Si(111), with one H on each top Si atom, etch step (*Si)SiF3 + F(g) → *Si• + SiF4(g) (F• breaking the last Si-Si back bond; once the site has reacted with 2 HF), 1.15 nm² cell / RPBE//r²SCAN+rVV10 (remark: not checked against measurements) / E_rxn, isolated reactants to isolated products: -5.02 eV
decomposition of adsorbed TaI2 to adsorbed TaI and adsorbed I on the nitrogen-terminated (10-11) face of ε-TaN / r²SCAN+rVV10//rev-vdW-DF2 (remark: this method puts whole depositions too far uphill) / reaction energy for separately adsorbed reactants and products: -0.23 eV